Formula & Symmetry & Theory & Remark & Mixing enthalpy with respect to Pnnm MgB$_2$C$_2$ and Pnnm CdB$_2$C$_2$ [meV per atom] \\
\hline
monoclinic ordered Mg$_{0.5}$Cd$_{0.5}$B$_2$C$_2$ & P2/m & DFT-HSE06 & doubtful: it includes the strain energy of another functional's geometry & 6.690 \\